Computed values

6-cation-layer unsupported (101) slab of anatase TiO₂ (space group I41/amd), 2×1 cell, bare faces, 1 aluminum in place of titanium and 1 fluorine in place of oxygen per 39 Å² cell, dopants in the first cation layer from the surface; r2SCAN+rVV10 (remark: not checked against measurements); shortest Al–F distance: 1.81 Å; mean Δ(bond vector) far from dopants: 0.01 Å